HSE run on AlCrO2Zr6 (Amm2, #38), under 2 GPa finished: electronic density of states near the Fermi level (within about 0.2 eV) = 0.507 states/eV per atom
vdW-DF3-opt2 run on O4Sr3Zn (Amm2, #38), at the lattice parameters of Ba3ZnO4 finished: computed Eg^dir = 1.553 eV